InGaBP3 (space group Imm2), neutral indium-on-gallium antisite defect (InGa), 30-atom cell, chemical potentials of the pure elements by DFT (LDA) (remark: doubtful: it includes the strain energy of another functional's geometry) → formation enthalpy 0.7 eV
HgIn2PbBr4 (space group C2/m) by evGW0@r2SCAN → computed band gap 2.2 eV